1. ferroelectric orthorhombic zirconia(100) surface, 8.0 Å thick layer: PBE0@PBE ionization potential 8.75 eV